Crystal  System  Method  Remark  Activation energy from the adsorbed reactant [eV]
the reaction Ru(acac)2(CO)2* → Ru(acac)2(CO)* + CO* on Ru(10-15) precovered with 4.1 CH3 per nm²  1.69 nm² cell, acac: acetylacetonate  r2SCAN+rVV10//rev-vdW-DF2  the same calculation in rev-vdW-DF2 missed its lab check on clean surfaces' barriers  0.24
surface reaction BHOC(CH₃)(CHC(CH₃)(O))_ads → acac_ads + BH_ads on Rh(100)  acac: acetylacetonate  rev-vdW-DF2  this method missed its lab check; a bond is so stretched that an adsorbate may be little more than its pieces; a lower path, on which other bonds change too, may exist; the barrier may be far too high, as the path may not begin at the reactant's lowest pose; further bonds break past the saddle  0.91